Calculations on orthorhombic AsOBr<sub>3</sub> [Pnma] with r2SCAN+D4 yield a volume of 31 Å³ per atom.
Calculations on K6LaSb3 [C2/m] with r2SCAN+rVV10 yield a magnetic moment of 0.0 μB per atom.
Calculations on triclinic Cd<sub>2</sub>B<sub>2</sub>O<sub>5</sub> [P-1] with r²SCAN yield a density of 5.14 g/cm³, an energy above competing phases of -5 meV/atom and a cohesive energy of 5.25 eV/atom.
With r²SCAN, we obtain for cubic Rb<sub>2</sub>NbSbO<sub>6</sub> [Fm-3m] a formation energy of -2.2 eV per atom.
Calculations on hexagonal SrNi [P6<sub>3</sub>/mmc] with r²SCAN yield a formation energy of 0.0 eV per atom.
With r²SCAN, we obtain for Na2Au6Zn11 [R-3m] a formation energy of -0.2 eV per atom.
Calculations on LiIO3 [P63] with evGW0 yield a calculated band gap of 6.6 eV. In the lab, LiIO3 (P63) shows a band gap of 4.37 eV (298 K).
With r2SCAN+rVV10, we obtain for trigonal HgB<sub>2</sub>C<sub>8</sub>N<sub>8</sub> [P-3m1] a formation energy of 0.4 eV per atom.